compound & space group & method & average volume per atom [Å³ per atom] \\
\hline
Co$_2$Y$_2$O$_7$ & Fd-3m, no. 227 & r²SCAN & 10.7 \\
AlGeS & R-3m, no. 166 & HSE06 & 23.8 \\
SnCd$_2$SiAs$_4$ & I-4, no. 82 & r²SCANh & 25.9 \\
IrNiSr$_2$ & R3m, no. 160 & r²SCAN+rVV10 & 30.0 \\
LaBaSiN$_3$ & Cmce, no. 64 & r²SCAN & 15.9 \\
Cs5Ba4Nb4O16 & P-1 & r²SCAN+rVV10 & 23.9 \\
GaHgS$_2$Cl & Cmc2$_1$, no. 36 & r²SCAN+rVV10 & 23.8 \\
AlCo$_4$LiO$_8$ & F-43m, no. 216 & HSE06 & 8.8 \\
Ti$_5$PtO$_{12}$ & Pnc2, no. 30 & r²SCAN+U & 10.3 \\
V$_6$Ca$_{10}$O$_{25}$ & P-6, no. 174 & r²SCAN+rVV10 & 14.1 \\
Ba$_3$RaO$_4$ & Pm-3m, no. 221 & LDA & 20.6 \\
CaTi2Ta4N10 & Cm & r²SCAN & 12.1 \\